{"formula": "amorphous SiO2 with 4.1 OH per nm²", "case": "WF6 adsorbed on a full inhibitor layer of acetic acid (bound by AcOH + OH* → C2H3O2* + H2O; 3.4 per nm²), 1.45 nm² cell", "xc": "r2SCAN+rVV10", "remark": "not checked against measurements; one patch of a glass that a learned potential made; the slab has a lower form", "molecular adsorption energy (negative if bound) [eV]": -0.45}